DFT results

| formula | theory | nearest-neighbour H_ads–Mo_surf distance [Å] | H–H bond length in the adsorbate [Å] |
|---|---|---|---|
| H2/Mo(321) | rev-vdW-DF2 | 1.91 | 0.88 |